Q: What does HSE06-D3(BJ)//r2SCAN+rVV10 give for the reaction Hf(HCOO)4* + 4 H* (on O) → Hf vacancy holding 4 H + Hf(HCOO)4(g) at a top Hf atom (originally bonded to 5 O) on bare a-HfO2 (1.19 nm² supercell) (remark: not checked against measurements; a state may be metastable; one patch of a glass that a learned potential made)?
A: The desorption energy (E_des) of the etch product is 3.85 eV.